When As2CoFeRb [I-4m2] is calculated with r2SCAN meta-GGA, the shortest Co–As distance is 2.37 angstrom, the shortest Fe–As distance is 2.37 angstrom and the shortest Rb–As distance is 3.57 angstrom.
When CoF4O2 [P-1] is calculated with r2SCAN+U+rVV10, the minimum O–O interatomic distance is 1.16 angstrom and the shortest Co–F distance is 1.76 angstrom.
We ran r2SCAN meta-GGA on CoGe4 [I4/mmm] and found that its shortest Co–Ge distance is 2.42 angstrom.
We ran r2SCAN meta-GGA on FeGa12Y4 [Im-3m] and found that its shortest Fe–Ga distance is 2.48 angstrom, its minimum Ga–Ga interatomic distance is 2.79 angstrom and its shortest Y–Ga distance is 3.02 angstrom.
We ran r2SCAN meta-GGA on Au9Ca3Si2 [Pnnm] and found that its shortest Au–Si distance is 2.39 angstrom, its minimum Au–Au interatomic distance is 2.79 angstrom and its shortest Ca–Au distance is 3.04 angstrom.
When CrB-type AlHf [Cmcm] is calculated with r2SCAN meta-GGA, the minimum Al–Al interatomic distance is 2.62 angstrom and the shortest Hf–Al distance is 2.86 angstrom.
We ran r2SCAN meta-GGA on BaMnO6Rh [P312] and found that its shortest Mn–O distance is 1.87 angstrom, its shortest Rh–O distance is 1.92 angstrom and its shortest Ba–O distance is 2.66 angstrom.
When Cl6NiPb2 [P2_1/c] is calculated with r2SCAN+U+rVV10, the shortest Ni–Cl distance is 2.39 angstrom and the shortest Pb–Cl distance is 2.87 angstrom.
We ran r2SCAN meta-GGA on CrNi2Se4 [Imma] and found that its shortest Ni–Se distance is 2.30 angstrom and its shortest Cr–Se distance is 2.49 angstrom.
When Ce2Cl2O17Te7 [P2/c] is calculated with r2SCAN meta-GGA, the shortest Te–O distance is 1.86 angstrom, the shortest Ce–O distance is 2.15 angstrom and the shortest Te–Cl distance is 3.24 angstrom.
We ran r2SCAN meta-GGA on As3Ir4SnSr2 [P-4m2] and found that its shortest Ir–As distance is 2.44 angstrom, its shortest Ir–Sn distance is 2.59 angstrom and its shortest Sr–As distance is 3.27 angstrom.
We ran r2SCAN+rVV10 on Ag2Cl8NaSb [P-1] and found that its shortest Sb–Cl distance is 2.41 angstrom, its shortest Ag–Cl distance is 2.51 angstrom and its shortest Na–Cl distance is 2.62 angstrom.
When Pr3Ni [Pnma] is calculated with r2SCAN meta-GGA, the shortest Pr–Ni distance is 2.83 angstrom.
We ran r2SCAN meta-GGA on NbSn6V6 [P6/mmm] and found that its minimum V–V interatomic distance is 2.71 angstrom, its shortest V–Sn distance is 2.76 angstrom and its shortest Nb–Sn distance is 2.85 angstrom.
When LiCuNiF6 [P42nm] is calculated with r2SCAN+U, the shortest Cu–F distance is 1.90 angstrom, the shortest Ni–F distance is 1.98 angstrom and the shortest Li–F distance is 1.99 angstrom.
We ran r2SCAN+rVV10 on AgPS5Ti [P-1] and found that its shortest P–S distance is 1.97 angstrom, its shortest Ti–S distance is 2.34 angstrom and its shortest Ag–S distance is 2.42 angstrom.
We ran r2SCAN+U on I6In2NpRb [R3] and found that its shortest Np–I distance is 3.12 angstrom, its shortest In–I distance is 3.43 angstrom and its shortest Rb–I distance is 3.62 angstrom.
We ran r2SCAN+rVV10 on C18H10BrFNNiS10 [P1] and found that its shortest H–C distance is 1.08 angstrom, its shortest N–C distance is 1.34 angstrom, its shortest C–F distance is 1.35 angstrom, its minimum C–C interatomic distance is 1.37 angstrom, its shortest C–S distance is 1.65 angstrom and its shortest C–Br distance is 1.89 angstrom.
When Au5Ba12Cu [C2/m] is calculated with r2SCAN+rVV10, the shortest Ba–Cu distance is 3.22 angstrom and the shortest Ba–Au distance is 3.25 angstrom.
When Ba3AgAl [P21/m] is calculated with r2SCAN meta-GGA, the minimum Al–Al interatomic distance is 2.65 angstrom, the shortest Ba–Ag distance is 3.48 angstrom and the shortest Ba–Al distance is 3.56 angstrom.
We ran r2SCAN+rVV10 on S6Ta2V [Cm] and found that its shortest V–S distance is 2.42 angstrom and its shortest Ta–S distance is 2.45 angstrom.
We ran r2SCAN+rVV10 on Br4Fr [P2_1/c] and found that its minimum Br–Br interatomic distance is 2.43 angstrom and its shortest Fr–Br distance is 3.65 angstrom.
When CoPtW [Imm2] is calculated with r2SCAN meta-GGA, the shortest W–Co distance is 2.62 angstrom and the shortest W–Pt distance is 2.65 angstrom.
We ran r2SCAN meta-GGA on AsPd8S2 [C2/m] and found that its shortest Pd–S distance is 2.31 angstrom and its shortest Pd–As distance is 2.52 angstrom.
We ran r2SCAN meta-GGA on Co2Ga3Ni [P-3m1] and found that its shortest Co–Ga distance is 2.46 angstrom and its shortest Ni–Ga distance is 2.48 angstrom.
We ran r2SCAN meta-GGA on LaO3Pt [C2/m] and found that its shortest Pt–O distance is 2.01 angstrom and its shortest La–O distance is 2.37 angstrom.
We ran r2SCAN meta-GGA on Ga3Ni4V [P4/mmm] and found that its shortest Ni–Ga distance is 2.47 angstrom and its shortest V–Ni distance is 2.54 angstrom.
When CoIr4Sc5 [P4/mmm] is calculated with r2SCAN meta-GGA, the shortest Sc–Co distance is 2.74 angstrom and the shortest Sc–Ir distance is 2.78 angstrom.
When AgAlCl4 (silver tetrachloroaluminate) [I-4] is calculated with r2SCAN+rVV10, the shortest Al–Cl distance is 2.15 angstrom and the shortest Ag–Cl distance is 2.58 angstrom.
When NOTi6 [P-31c] is calculated with r2SCAN meta-GGA, the shortest Ti–N distance is 2.09 angstrom and the shortest Ti–O distance is 2.11 angstrom.
We ran r2SCAN meta-GGA on La2Mg2In [C2/m] and found that its shortest Mg–In distance is 2.88 angstrom and its minimum La–La interatomic distance is 3.19 angstrom.
We ran r2SCAN meta-GGA on As4Hf3NiPd3 [Pm] and found that its shortest Ni–As distance is 2.40 angstrom, its shortest Pd–As distance is 2.45 angstrom and its shortest Hf–As distance is 2.62 angstrom.